When an O atom (of a hydroxyl; neighbours Ga at 1.86 Å (which has 4 O), In at 2.21 Å (6 O); H at 1.027 Å; 1.03 Å from the defect) at interstitial H (charge -1; as a hydroxyl; nearest metals Ga at 2.3 Å, Zn at 2.6 Å, In at 2.7 Å, Ga at 2.7 Å and Ga at 3.0 Å) in amorphous In-Ga-Zn oxide (In:Ga:Zn = 3:2:1) is calculated with LAK on r2SCAN geometries (remark: such values missed their lab check; a learned potential made the glass; it may ionize in a larger cell; metals trap two of the electrons, and in HSE06 such forms are almost never as stable as charge +1), the quadrupole coupling C_Q of ¹⁷O is 4.17 MHz and the field-gradient asymmetry η is 0.71.
When an O atom (neighbours Zn at 1.91 Å (which has 4 O), Ga at 1.93 Å (5 O), In at 2.06 Å (5 O); 3.18 Å from the defect) at an O vacancy with one H 2.3 Å away (charge -1; as H on metal; the missing O was bonded to 3 In and 1 Ga; the metals nearest to the vacant site are In at 1.9 Å, In at 1.9 Å, Ga at 2.1 Å, In at 2.6 Å and Ga at 3.6 Å) in InGaZnO4 in the amorphous phase is calculated with LAK on r2SCAN geometries (remark: such values missed their lab check; a learned potential made the glass; it may ionize in a larger cell; metals trap two of the electrons, and in HSE06 such forms are almost never as stable as charge +1), the quadrupole coupling C_Q of ¹⁷O is 5.61 MHz and the field-gradient asymmetry η is 0.76.
We ran LAK on r2SCAN geometries on an O atom (bonded to 1 In and 2 Ga; to 1 In, 2 Ga and 1 Zn without the defect; 2.37 Å from the defect) at an O vacancy (charge +2; the missing O was bonded to 1 In and 2 Ga; nearest metals Ga at 2.0 Å, In at 2.0 Å, Ga at 3.0 Å, Ga at 3.1 Å and Ga at 3.5 Å) in amorphous InGaZnO_x (In/Ga/Zn molar ratio 2/3/1) (remark: such values missed their lab check; a learned potential made the glass; the sign means little, as η is near 1) and found that its quadrupole coupling C_Q of ¹⁷O is 4.68 MHz.
When an O atom (bonded to 3 In and 1 Ga at 2.00 to 2.34 Å) in amorphous In-Ga-Zn oxide (In:Ga:Zn = 10:1:1) (defect-free, quenched sample 6) is calculated with LAK on r2SCAN geometries (remark: such values missed their lab check; a learned potential made the glass), the quadrupole coupling C_Q of ¹⁷O is -2.50 MHz.